Calculated properties

| formula | space group | method | result | observed |
|---|---|---|---|---|
| half-Heusler titanium cobalt antimonide | - | DFT-r2SCAN | mean phonon frequency (Ti) 238 cm-1; mean phonon frequency (Co) 230 cm-1; mean phonon frequency (Sb) 164 cm-1 | - |
| La3CoAlS7 | P63 | DFT-r2SCAN | mean phonon frequency (La) 105 cm-1; mean phonon frequency (Co) 127 cm-1; mean phonon frequency (Al) 339 cm-1; mean phonon frequency (S) 227 cm-1 | - |
| zinc tin arsenide | P$\bar{4}$m2, #115 | r²SCAN+rVV10 | mean phonon frequency 159 cm-1; Debye temperature of the mean phonon frequency 305 K; widest phonon gap 0 cm-1; zero point energy 29.5 meV/atom; isochoric specific heat at 298 K 0.282 J/(g K) | ZnSnAs2 (I-42d): Debye temperature 271 K (from data near 4 K, thermal conductivity) |
| BiMgO(AsO$_4$) | P$\bar{1}$, #2 | DFT-r2SCAN | mean phonon frequency (Bi) 110 cm-1; mean phonon frequency (Mg) 311 cm-1; mean phonon frequency (As) 331 cm-1; mean phonon frequency (O) 452 cm-1 | - |
| titanium(II) sulfide | P$\bar{6}$m2, #187 | DFT-r2SCAN | mean phonon frequency 288 cm-1; Debye temperature of the mean phonon frequency 553 K; widest phonon gap 0 cm-1; zero point energy 53.6 meV/atom; isochoric specific heat at 298 K 0.529 J/(g K) | - |
| Na$_5$OsO$_6$ | C2/m, #12 | DFT-r2SCAN | mean phonon frequency 318 cm-1; Debye temperature of the mean phonon frequency 610 K; widest phonon gap 25 cm-1; zero point energy 59.1 meV/atom; isochoric specific heat at 298 K 0.601 J/(g K) | - |
| spinel magnesium scandium selenide | - | DFT-r2SCAN | mean phonon frequency (Mg) 237 cm-1; mean phonon frequency (Sc) 196 cm-1; mean phonon frequency (Se) 139 cm-1 | - |
| Sr$_2$Ca$_2$Bi$_2$O | I4/mmm, #139 | r²SCAN+rVV10 | mean phonon frequency (Sr) 105 cm-1; mean phonon frequency (Ca) 187 cm-1; mean phonon frequency (Bi) 76 cm-1; mean phonon frequency (O) 277 cm-1 | - |
| BFO | C2/c, #15 | r²SCAN+U | mean phonon frequency (Bi) 99 cm-1; mean phonon frequency (Fe) 242 cm-1; mean phonon frequency (O) 381 cm-1 | - |
| BaCa$_2$(CO$_3$)$_2$F$_2$ | Cmcm, #63 | DFT-r2SCAN | mean phonon frequency (Ba) 94 cm-1; mean phonon frequency (Ca) 228 cm-1; mean phonon frequency (C) 1014 cm-1; mean phonon frequency (O) 500 cm-1; mean phonon frequency (F) 241 cm-1 | - |
| GdPdP | P63/mmc | DFT-r2SCAN | mean phonon frequency (Gd) 96 cm-1; mean phonon frequency (Pd) 123 cm-1; mean phonon frequency (P) 252 cm-1 | - |
| Ba$_2$La$_4$CuPtO$_{10}$ | Cmmm, #65 | DFT-r2SCAN | mean phonon frequency (Ba) 85 cm-1; mean phonon frequency (La) 142 cm-1; mean phonon frequency (Cu) 222 cm-1; mean phonon frequency (Pt) 154 cm-1; mean phonon frequency (O) 344 cm-1 | - |
| famatinite Cu$_3$SbS$_4$ | I$\bar{4}$2m, #121 | DFT-r2SCAN | mean phonon frequency 185 cm-1; Debye temperature of the mean phonon frequency 355 K; widest phonon gap 77 cm-1; zero point energy 34.4 meV/atom; isochoric specific heat at 298 K 0.418 J/(g K) | - |
| Sc$_3$GeS$_2$ | Immm, #71 | DFT-r2SCAN | mean phonon frequency (Sc) 198 cm-1; mean phonon frequency (Ge) 189 cm-1; mean phonon frequency (S) 251 cm-1 | - |
| YScW$_2$N$_6$ | C2/c, #15 | DFT-r2SCAN | mean phonon frequency (Y) 176 cm-1; mean phonon frequency (Sc) 249 cm-1; mean phonon frequency (W) 200 cm-1; mean phonon frequency (N) 529 cm-1 | - |
| BaVO$_3$Cl | Pnma, #62 | DFT-r2SCAN | mean phonon frequency (Ba) 89 cm-1; mean phonon frequency (V) 372 cm-1; mean phonon frequency (O) 437 cm-1; mean phonon frequency (Cl) 159 cm-1 | - |
| TaOBr3 | C2/m | r²SCAN+rVV10 | mean phonon frequency (Ta) 151 cm-1; mean phonon frequency (O) 423 cm-1; mean phonon frequency (Br) 121 cm-1 | - |
| Ca$_2$TiSnSi$_2$O$_{10}$ | P$\bar{1}$, #2 | DFT-r2SCAN | mean phonon frequency (Ca) 197 cm-1; mean phonon frequency (Ti) 319 cm-1; mean phonon frequency (Sn) 218 cm-1; mean phonon frequency (Si) 581 cm-1; mean phonon frequency (O) 481 cm-1 | - |
| β′-MoO3 | P21/c | DFT-r2SCAN | mean phonon frequency (Mo) 281 cm-1; mean phonon frequency (O) 448 cm-1 | - |
| ordered Mg$_{0.2}$Zn$_{0.8}$S | P3m1, #156 | DFT-r2SCAN | mean phonon frequency (Mg) 279 cm-1; mean phonon frequency (Zn) 148 cm-1; mean phonon frequency (S) 265 cm-1 | - |
| Ba$_3$Ga$_2$Al$_3$ | P6$_3$/mmc, #194 | DFT-r2SCAN | mean phonon frequency (Ba) 74 cm-1; mean phonon frequency (Ga) 118 cm-1; mean phonon frequency (Al) 203 cm-1 | - |
| SrAgF$_4$ | I4/mcm, #140 | DFT-r2SCAN | mean phonon frequency (Ag) 147 cm-1; mean phonon frequency (Sr) 146 cm-1; mean phonon frequency (F) 255 cm-1 | - |
| orthorhombic zinc silicon nitride | Pna2$_1$, #33 | DFT-r2SCAN | mean phonon frequency (Zn) 190 cm-1; mean phonon frequency (Si) 530 cm-1; mean phonon frequency (N) 641 cm-1 | - |
| K2Cd(SeCN)4·2H2O | C2/c | r²SCAN+rVV10 | mean phonon frequency (Se) 129 cm-1 | - |
| CaAg$_2$P$_4$O$_{12}$ | P4/nbm, #125 | DFT-r2SCAN | mean phonon frequency (Ag) 84 cm-1; mean phonon frequency (Ca) 183 cm-1; mean phonon frequency (P) 627 cm-1; mean phonon frequency (O) 518 cm-1 | - |
| Na$_3$AlAs$_2$ | Ibam, #72 | DFT-r2SCAN | mean phonon frequency (Na) 144 cm-1; mean phonon frequency (Al) 275 cm-1; mean phonon frequency (As) 137 cm-1 | - |
| YCoC | P42/mmc | DFT-r2SCAN | mean phonon frequency (Y) 159 cm-1; mean phonon frequency (Co) 209 cm-1; mean phonon frequency (C) 579 cm-1 | - |
| Pt$_7$Cu | Fm$\bar{3}$m, #225 | DFT-r2SCAN | mean phonon frequency (Pt) 121 cm-1; mean phonon frequency (Cu) 145 cm-1 | - |
| K2FeC4O4 | Fddd | DFT-r2SCAN | mean phonon frequency (K) 106 cm-1; mean phonon frequency (Fe) 361 cm-1; mean phonon frequency (C) 738 cm-1; mean phonon frequency (O) 435 cm-1 | - |
| MnGa | R-3m | DFT-r2SCAN | mean phonon frequency (Mn) 191 cm-1; mean phonon frequency (Ga) 138 cm-1 | - |
| K2PtC2 | P-3m1 | DFT-r2SCAN | mean phonon frequency (K) 110 cm-1; mean phonon frequency (Pt) 100 cm-1; mean phonon frequency (C) 646 cm-1 | - |
| wurtzite-stannite Cu$_2$HgSiS$_4$ | - | DFT-r2SCAN | mean phonon frequency (Cu) 113 cm-1; mean phonon frequency (Hg) 57 cm-1; mean phonon frequency (Si) 375 cm-1; mean phonon frequency (S) 273 cm-1 | - |